Within HSE, conduction electrons in tetragonal TmAgTe2 is found to have a thermoelectric power at 600 K and a carrier density of 1e+18 cm⁻³ of -604 μV/K, a thermoelectric power at 600 K and a carrier density of 1e+19 cm⁻³ of -407 μV/K, a thermoelectric power at 600 K and a carrier density of 1e+20 cm⁻³ of -216 μV/K and a thermoelectric power at 600 K and a carrier density of 1e+21 cm⁻³ of -90 μV/K.
Within r2SCAN + SOC, positive charge carriers (holes) in Pb<sub>3</sub>TiO<sub>6</sub> [Cmc2<sub>1</sub>] (remark: The undoped crystal's own electrons and holes change the coefficient by 10 μV/K or more up to 10¹⁸ per cm³ at 900 K, and the second set's often at heavier doping and lower temperature too. Those values hang on the gap, and on giving electrons and holes the same relaxation time. r2SCAN usually makes a gap too narrow. HSE06 gives these bands a gap of 1.93 eV) is found to have a thermoelectric power at 600 K and a carrier density of 1e+18 cm⁻³ of 706 μV/K, a thermoelectric power at 600 K and a carrier density of 1e+19 cm⁻³ of 508 μV/K, a thermoelectric power at 600 K and a carrier density of 1e+20 cm⁻³ of 309 μV/K and a thermoelectric power at 600 K and a carrier density of 1e+21 cm⁻³ of 114 μV/K.